With DFT-r2SCAN, we obtain for CsAlAs2Se5 (P1) a magnetic moment of 0.00 μB/atom.

Calculations on Li2TiN2 (Pmma) with QSGW yield a least direct gap by QSGW of 3.56 eV.

Calculations on NbTeSe (P2_1/m) with rev-vdW-DF2 yield a mean surface energy of the equilibrium shape of 0.48 J/m², a share of the equilibrium shape on its main form of face of 37 %, a flatness of the equilibrium shape of 2.03, an elongation of the equilibrium shape of 1.09, a sphericity of the equilibrium shape of 0.86 and a formation energy of a 5 nm particle of -0.547 eV per atom.

With r2SCAN, averaged at 300 K, over all directions, we obtain for Bi3GaO6 (Cmc2_1) a mean hole mass of 2.91 mₑ.

Calculations on Mg2Ti3Fe2 (I4/mmm) with DFT-r2SCAN yield a shear modulus of 42 GPa and a Young's modulus of 107 GPa.

With DFT-r2SCAN, we obtain for the (12-32) GeIr4Te7 surface (R3) a surface energy of 0.75 J/m2.

Calculations on Ta7N9 (P321) with DFT-r2SCAN yield a bulk modulus of 303 GPa.

Calculations on Ni5Mn2O8 (Immm) with r2SCAN+U yield a shear modulus of 90 GPa and a Young's modulus of 230 GPa.